- InSc2BN4 [Cm]: SevenNet-0 (machine-learned potential) average volume per atom 14 Å³/atom